DFT results

With r2SCAN+rVV10 shifted to the HSE06 gap, we obtain for TiAcKS₄ [No. 11] a threshold energy for direct absorption of 1 per micrometer of 3.39 eV, a theoretical energy difference ΔE (absorption onset minus band gap) of 0.25 eV, a threshold energy for direct absorption of 10 per micrometer of 3.63 eV, a linear absorption coefficient (direct transitions, 589 nm) of 0.00 per μm and a η_max of an ideal 0.5 μm thick solar cell (direct transitions only) of 1.7 %.
Calculations on sigma-Ni2P2O7 [P21/c] with r2SCAN+U yield a d ln μ/d ln V of the magnetic moment μ of 0.01 and a bulk modulus (K) of 136 GPa.
Calculations on BaRhGa3 [Imma] with r²SCAN yield a real part of the dielectric constant at a wavelength of 633 nm of 6.1 and an imaginary dielectric function ε_2(633 nm) of 28.
With r²SCAN, we obtain for NiSmGe [No. 62] a nearest-neighbour bond length d(Ni–Ge) of 2.47 Å and a nearest-neighbour bond length d(Sm–Ni) of 2.93 Å.